{"compound": "aqueous conversion of [Cu(C3H5O3)(H2O)4]⁺ (octahedral, doublet, ligand bound by 1 alcohol OH and 1 carboxyl O, protonated at coordinated alcohol O) to [Cu(C3H5O3)(H2O)2]⁺ (square planar, doublet, ligand bound by 1 alcohol OH and 1 carboxyl O, protonated at coordinated alcohol O)", "system": "balanced by liquid water; ligand, in any protonation state: L-lactate", "method": "PBE0-D3(BJ)/SMD//B3LYP-D4 with no outer waters", "remark": "not checked against measurements", "standard Gibbs energy change at 25 °C [kJ mol⁻¹]": 3.3}
{"compound": "aqueous conversion of [Mn(C6H4O2)(H2O)4] (octahedral, sextet, ligand bound by 2 phenolic O) to [Mn(C6H5O2)(OH)(H2O)2] (trigonal bipyramidal, sextet, ligand bound by 1 phenolic O and 1 phenolic OH, protonated at coordinated phenolic O)", "system": "balanced by liquid water; ligand, in any protonation state: catecholate", "method": "PBE0-D3(BJ)/SMD//B3LYP-D4 with no outer waters", "remark": "not checked against measurements", "standard Gibbs energy change at 25 °C [kJ mol⁻¹]": 17.5}